Task: estimate the ωB97M-V//ωB97X-D3(BJ) result for the gas-phase formation of SiH(CH3)(NH2)2 and CH4 from SiH(CH3)2(NH2) and NH3 by protonolysis.
Answer: H(products) − H(reactants) at 298 K -66.1 kJ/mol, ΔGr at 1 bar and 100 °C -64.4 kJ/mol, ΔGr at 1 bar and 200 °C -64.1 kJ/mol, ΔGr at 1 bar and 300 °C -63.7 kJ/mol and ΔGr at 1 bar and 400 °C -63.4 kJ/mol

Q: What does RPBE//rev-vdW-DF2 give for atomic B adlayer on Ir(100) (1.19 nm² cell)?
A: The average formation energy per adsorbate with respect to BH3 and H2 gases, 0.8 adsorbates/nm² is -2.20 eV, the average formation energy per adsorbate with respect to BH3 and H2 gases, 2.5 adsorbates/nm² is -2.19 eV, the average formation energy per adsorbate with respect to BH3 and H2 gases, 5.0 adsorbates/nm² is -2.18 eV and the average formation energy per adsorbate with respect to BH3 and H2 gases, 7.6 adsorbates/nm² is -2.05 eV.

Task: estimate the ωB97X-D3(BJ) result for the gas-phase protolysis SiH2ClOCH3 + CH3OH → SiH2(OCH3)2 + HCl.
Answer: newly formed Si–O bond distance in product 1 1.64 Å, Mayer's bond order for the new silicon-oxygen bond in the first-listed product 1.16, Si Hirshfeld charge (first product) 0.44 e, new H–Cl bond length in the second product 1.28 Å and Mayer bond order of the new H-Cl bond in the second product 0.99

Q: What does HISS give for an H-occupied O vacancy in amorphous In-Al oxide with In:Al = 2:1 (Fermi level at the conduction band minimum, against ½O2 and ½H2) (remark: a learned potential made the glass; not checked against measurements; some of its traps are shallow in r2SCAN, and may ionise in a larger cell; at some sites another trap is over 1 eV lower)?
A: The standard deviation of the site-dependent formation energy for the charge state q = -1 is 0.80 eV.

Q: What does DFT-r2SCAN give for Ti in place of Ni at the Σ = 5 (210) symmetric tilt grain boundary (tilt axis [001]) in fluorite NiSi2 (most stable site, one solute atom per 1.30 nm²)?
A: The shortest Ti-Si distance from the solute is 2.48 Å, the net atomic charge of the Ti solute (Bader) is 1.21 e, the Hirshfeld magnetic moment of the titanium solute is 0.00 μ_B and the Voronoi volume VV of solute Ti is 14.6 Å3.

Q: What does r2SCAN ΔSCF give for a Ta atom (bonded to 5 N at 2.18 to 2.34 Å; 1.9 Å from the defect's centre; 4.4 Å into the electrode from the electrode's other outer plane) at an N vacancy (4.4 Å into the electrode from the electrode's outer plane) in a stack of a-SiO2 between two TaN(001) contacts (4.0 extra O/nm²) (remark: atoms' shifts narrowly missed their lab check; one small model of the interface)?
A: The defect-induced shift in the Ta 4f binding energy of the same atom is -0.70 eV.

Q: What does DFT-HSE06 give for interstitial hydrogen close to the interface of o-Hf0.5Zr0.5O2(100) with amorphous Al2O3 (6.5 Å into the orthorhombic Hf0.5Zr0.5O2 from interface 1, bonded to 1 O at charge +1, bonded to 1 Hf + 1 Zr at charge -1) (remark: one site in one model; its depth differs with its charge)?
A: The spin-only total magnetic moment of the supercell, charge state -1 is 0.00 μ_B, the minimum bond length at the H atom (H–Hf bond), charge state -1 is 1.929 Å and the IAO charge of the H atom, charge state -1 is -0.23 e.

Task: estimate the r2SCAN-D4//ωB97X-D3(BJ) result for the gas-phase ion-pair formation e⁻ + SnCl(NMe2) → SnCl⁻ + NMe2⁺ (rearranged) + e⁻ (remark: not checked against measurements).
Answer: 0 K thermochemical limit for the reaction 7.17 eV

Q: What does DFT-r2SCAN give for the Zn_{Si} defect in 4H-SiC (P63mc) (on the hexagonal site of Si, net spin 1 μB at charge -1 and 0 μB at charge -2)?
A: The mass-weighted displacement ΔQ between charge states -1 and -2 is 0.81 amu^½ Å and the maximum ionic displacement between the -1 and -2 charge states is 0.07 Å.

Q: What does TASK give for S on O's site near the interface of amorphous SiO2 on monolayer MoS2 (2.5 Å into the amorphous SiO2 from interface 2, at a site bonded to 2 Si) (remark: one site in one model; shallow levels aren't counted)?
A: The q (stable for all EF in the 1L-MoS2 gap) is 0.00 e.

Task: estimate the rev-vdW-DF2 result for the band of the antisymmetric C-H stretch of CH2 bonded to C and Ga (mixed with the antisymmetric C-H stretch of CH3 bonded to C; one mode per cell) at the reacting site after the step O-H* + GaEt3 → O-GaEt2* + C2H6 on hydroxylated monoclinic HfO2(-111), with 2.3 terminal OH and 2.3 bridging OH per nm² (1.3 nm² cell) (remark: not checked against measurements; the product may have lower forms).
Answer: IR intensity per cell with the field normal to the surface 3.8 km/mol

Task: estimate the PBEsol on r2SCAN geometries result for vacancy-assisted In migration in Ni2Al3 (P-3m1) (on Al's site, paired with a vacancy of Al) (remark: the same calculation in r2SCAN missed its lab check; an upper bound).
Answer: extrinsic diffusion activation energy (fixed vacancy concentration) 0.54 eV

Q: What does rev-vdW-DF2 give for a lone Os adatom on the bare (010) face of NiSi (space group No. 62 in the Pnma setting, b shortest) (remark: the same calculation in r2SCAN+rVV10 missed its lab check on barriers; probably depends on the cell's size; the thin slab distorts; the surface is metastable, as it has a lower form)?
A: The adatom migration barrier for hopping in the second most favourable direction is 2.363 eV.

Q: What does r2SCAN+rVV10 give for the short-circuited RuO2(100)/Pca2_1-Hf0.5Zr0.5O2(001)/RuO2(100) heterostructure with each electrode terminated by its O plane (8 cation planes thick, ordered alloy, rutile RuO2 strained to fit the film, abrupt single-domain model, polarization counted from cubic fluorite, with 1/2 O removed and 1/2 F added for each outermost cation at its top interface, polarized away from the top interface, planes counted from the interface that the polarization points away from) (remark: not checked against measurements)?
A: The out-of-plane polar off-centering of cations relative to anions in cation plane 2 is 0.19 Å, the out-of-plane polar off-centering of cations relative to anions in cation plane 3 is 0.22 Å, the out-of-plane polar off-centering of cations relative to anions in cation plane 4 is 0.23 Å, the out-of-plane polar off-centering of cations relative to anions in cation plane 5 is 0.23 Å, the out-of-plane polar off-centering of cations relative to anions in cation plane 6 is 0.22 Å and the out-of-plane polar off-centering of cations relative to anions in cation plane 7 is 0.21 Å.

Task: estimate the rev-vdW-DF2 result for Si3H8 adsorbed on Si-terminated CoSi2(111) precovered with 3.4 acac per nm² (1.49 nm² cell, acac: acetylacetonate) (remark: the layer has a lower arrangement that the search missed).
Answer: net Bader charge of the adsorbate 0.01 e, Δφ on adsorption 0.07 eV and top harmonic vibrational frequency of the adsorbed species 2175 cm^-1

Q: What does HSE06 on r2SCAN geometries give for an H on metal at an O vacancy holding one H (charge +1) in amorphous In-Ga-Zn oxide (In:Ga:Zn = 2:1:3) (remark: such values missed their lab check, which had only other elements; a learned potential made the glass; some sites include a lasting rearrangement of the glass)?
A: The size of the quadrupole coupling C_Q of ²H, mean over the 6 sites where it's bonded to 1 In and 1 Zn is 0.051 MHz.